Simulation summary

GGA-PBE gives TiSn$_{2}$GeO$_{8}$ (space group P$\bar{1}$) (remark: doubtful: it includes the strain energy of another functional's geometry) an energy of mixing from Sn3GeO8 and Ti3GeO8 in the C2/m structure of 11.36 meV/atom.